harmonic transition-state theory on rev-vdW-DF2 predicts that Ir(C2H5)F5(a) → Ir(C2H4)F5(a) + H(a) on IrAl(110)-Al/Ir (remark: this method missed its lab check on barriers; the path may rise further; only an estimate, as no saddle converged; further bonds break past the saddle) has a log10 of the forward rate constant in s⁻¹ (200 °C) of 11.2, a log10 of the forward rate constant in s⁻¹ (300 °C) of 11.2, a log10 of the forward rate constant in s⁻¹ (400 °C) of 11.2 and a log10 of the backward rate constant in s⁻¹ (300 °C, per site at unit coverages) of 5.3.